Computed values

crystal, symmetry, theory, remark, mixing energy relative to Fe2IrAl3 and Fe2RuAl3 in the P4/mmm structure [meV atom⁻¹]
tetragonal Fe4RuIrAl6, I4/mmm, rev-vdW-DF2, doubtful: it includes the strain energy of another functional's geometry, -6.622